compound & system & method & remark & result \\
\hline
amorphous In2O3 & In atom (bonded to 5 O at 2.06 to 2.26 Å), defect-free, quenched sample 6 & r²SCAN & such values missed their lab check, which had only other elements; a learned potential made the glass & quadrupole coupling C_Q of ¹¹⁵In 91 MHz; field-gradient asymmetry η 0.74 \\
non-crystalline In-Ga oxide of metal composition In:Ga = 3:1 & In atom (bonded to 5 O; 2.59 Å from the defect) at interstitial H (charge +1; as a hydroxyl; nearest metals In at 2.4 Å, In at 2.6 Å, Ga at 2.8 Å, In at 2.8 Å and In at 3.0 Å) & r²SCAN & such values missed their lab check, which had only other elements; a learned potential made the glass; includes a lasting rearrangement of the glass & quadrupole coupling C_Q of ¹¹⁵In -178 MHz; field-gradient asymmetry η 0.76 \\
amorphous mixed oxide of indium, gallium and zinc in the atomic proportions 3:1:1 & In atom (bonded to 5 O; 3.52 Å from the defect) at interstitial H (charge -1; as a hydroxyl; nearest metals Ga at 2.5 Å, In at 2.6 Å, In at 2.6 Å, Ga at 2.6 Å and In at 3.1 Å) & r²SCAN & such values missed their lab check, which had only other elements; a learned potential made the glass; metals trap two of the electrons, and in HSE06 such forms are almost never as stable as charge +1 & quadrupole coupling C_Q of ¹¹⁵In 237 MHz; field-gradient asymmetry η 0.86 \\
non-crystalline In-Ga oxide of metal composition In:Ga = 2:1 & In atom (bonded to 6 O at 2.11 to 2.52 Å), defect-free quenched configuration #6 & HSE06 on r2SCAN geometries & such values missed their lab check, which had only other elements; a learned potential made the glass & quadrupole coupling C_Q of ¹¹⁵In 210 MHz \\
amorphous In-Ga oxide (In:Ga = 1:1) & In atom (bonded to 5 O; 2.80 Å from the defect) at interstitial H (charge +1; as a hydroxyl; nearest metals In at 2.7 Å, In at 2.7 Å, In at 2.8 Å, Ga at 3.0 Å and Ga at 3.4 Å) & r²SCAN & such values missed their lab check, which had only other elements; a learned potential made the glass & quadrupole coupling C_Q of ¹¹⁵In 296 MHz; field-gradient asymmetry η 0.39 \\
non-crystalline In-Zn oxide of metal composition In:Zn = 2:1 & In atom (bonded to 5 O; to 6 O without the defect; 2.58 Å from the defect) at an O vacancy holding one H (charge +1; as H on metal; the missing O was bonded to 2 In and 2 Zn; nearest metals Zn at 2.2 Å, Zn at 2.3 Å, In at 2.3 Å, In at 2.6 Å and In at 3.0 Å) & HSE06 on r2SCAN geometries & such values missed their lab check, which had only other elements; a learned potential made the glass; the sign means little, as η is near 1 & quadrupole coupling C_Q of ¹¹⁵In 264 MHz \\
amorphous mixed oxide of indium, gallium and zinc in the atomic proportions 4:1:1 & In atom (bonded to 4 O and 1 H; to 6 O without the defect; 2.18 Å from the defect) at an O vacancy with one H 4.0 Å away (charge -1; as H on metal; the missing O was bonded to 4 In; the metals nearest to the vacant site are In at 1.7 Å, In at 1.9 Å, In at 2.0 Å, Zn at 3.7 Å and Ga at 3.8 Å) & LAK on r2SCAN geometries & such values missed their lab check, which had only other elements; a learned potential made the glass; metals trap two of the electrons, and in HSE06 such forms are almost never as stable as charge +1 & quadrupole coupling C_Q of ¹¹⁵In -258 MHz \\
amorphous mixed oxide of indium, gallium and zinc in the atomic proportions 3:1:2 & In atom (bonded to 4 O; to 5 O without the defect; 3.29 Å from the defect) at an O vacancy with one H 2.1 Å away (charge -1; as H on metal; the missing O was bonded to 3 In; the metals nearest to the vacant site are In at 1.8 Å, In at 2.1 Å, In at 2.5 Å, In at 3.7 Å and In at 3.7 Å) & LAK on r2SCAN geometries & such values missed their lab check, which had only other elements; a learned potential made the glass; the structure isn't a minimum in HSE06; it may ionize in a larger cell; metals trap two of the electrons, and in HSE06 such forms are almost never as stable as charge +1 & quadrupole coupling C_Q of ¹¹⁵In 280 MHz \\
amorphous In-Ga-Zn oxide (In:Ga:Zn = 2:1:2) & In atom (bonded to 4 O and 1 H; to 5 O without the defect; 1.89 Å from the defect) at interstitial H (charge -1; as H on metal; nearest metals Zn at 1.6 Å, In at 1.9 Å, Ga at 3.4 Å, Zn at 3.5 Å and Zn at 3.5 Å) & LAK on r2SCAN geometries & such values missed their lab check, which had only other elements; a learned potential made the glass; usually not the lowest form at this charge & quadrupole coupling C_Q of ¹¹⁵In -206 MHz \\
non-crystalline In-Zn oxide of metal composition In:Zn = 5:1 & In atom (bonded to 6 O; 3.72 Å from the defect) at an O vacancy (charge 0; the missing O was bonded to 2 In and 1 Zn; nearest metals Zn at 1.7 Å, In at 2.1 Å, In at 2.5 Å, Zn at 2.7 Å and In at 3.0 Å) & HSE06 on r2SCAN geometries & such values missed their lab check, which had only other elements; a learned potential made the glass; it may ionize in a larger cell & quadrupole coupling C_Q of ¹¹⁵In 236 MHz \\